| compound | system | theory | remark | isotropic component of the boron-11 hyperfine interaction [MHz] | dipolar hyperfine coupling T of ¹¹B (A∥ = a_iso + 2T) [MHz] |
|---|---|---|---|---|---|
| c-BN | magnesium-on-boron substitution complexed with a silicon-on-boron substitution (Mg_B–Si_B), charge +1, spin 1/2, about Cs symmetry, nucleus: B with 4 N at 1.55 to 1.57 Å, 2.7 Å from the atom with the most spin | hybrid DFT (HSE06) | in a test radical the isotropic part was over 25% off the all-electron value | -4.33 | 0.67 |